1. Pt3Mg2Ca3 in P63/mcm: r²SCAN L* value 79, CIELAB red-green coordinate a* 3, b* coordinate in CIELAB colour space 7, chroma in the CIE L*a*b* colour space 8
2. SnSr5Si2 in I4/mcm: r²SCAN L* value 73, CIELAB red-green coordinate a* 2, b* coordinate in CIELAB colour space -4, chroma in the CIE L*a*b* colour space 4
3. ErCo2B2 in I4/mmm: r²SCAN L* value 74, CIELAB red-green coordinate a* 1, b* coordinate in CIELAB colour space 7, chroma in the CIE L*a*b* colour space 7
4. Ti4InS8 in R-3m: r²SCAN L* value 66, CIELAB red-green coordinate a* -1, b* coordinate in CIELAB colour space 12, chroma in the CIE L*a*b* colour space 12